Calculated properties

- clean monoclinic HfO2(-111) slab, surface Hf atom (bonded to 6 O, and to F of the adsorbate; 0.9 Å below the adsorbate-free surface's top heavy atom; one of 2 alike) beside reacted hexafluorobutadiene (split into C4F5 (on Hf and O) and F (on Hf)), coverage 0.76 per nm²: r2SCAN on r2SCAN+rVV10 geometries (remark: other products may be lower) Bader charge of Hf (ground state) 2.70 e, Bader charge of Hf (with the core hole, counting its charge) 2.86 e, range of the initial-state Hf 4f7/2 shifts over the like atoms (highest less lowest) 0.35 eV